Simulation summary

1. 4H-SiC(0001), with one H on each top Si atom, after adsorbing 12.2 H per nm², surface unit cell of 0.98 nm²: r2SCAN+rVV10 (remark: a rebuilt layer, which a real surface needn't reach; from a provisional projection; on the hexagonally stacked one of this polytype's two terraces) ICOHP(H-C), mean for added H bonded to 1 C -8.71 eV, ICOBI bond index of the H–C bonds, averaged over added H with C coordination number 1 0.90
2. diamond (100) surface, initially bare with (2×1) symmetric dimers, with 23.7 × 10¹⁴ H atoms/cm² adsorbed, surface unit cell of 1.01 nm²: r2SCAN+rVV10 (remark: a rebuilt layer, which a real surface needn't reach; from a provisional projection; r2SCAN+rVV10's magnetism here may be an artefact) ICOHP(H-C), mean for added H bonded to 1 C -8.76 eV, ICOBI bond index of the H–C bonds, averaged over added H with C coordination number 1 0.92